Calculated properties

orthorhombic Cr3VB3C(010) slab in Amm2, 4.4 Å film | LDA (remark: doubtful) | work function 4.57 eV
AlS, Ge substituting for Al in a sheet, 1 in 18 | LDA | computed widest gap near the Fermi level 1.958 eV | computed gap between filled and empty levels 0.000 eV